Crystal, Symmetry, Case, Method, Result
L12 TaCo3, Pm-3m, -, r²SCAN, DOS near EF (about ±0.4 eV) 0.824 states/eV per atom
Co3Ir3W2, "P-6m2, #187", "neutral Ir_Co, supercell size: 24 atoms", BEEF-vdW, DOS near EF (about ±0.4 eV) 0.689 states/eV per atom; spin polarization near the Fermi level 2.54 %; highest spin magnetic moment among all atomic sites 0.704 μB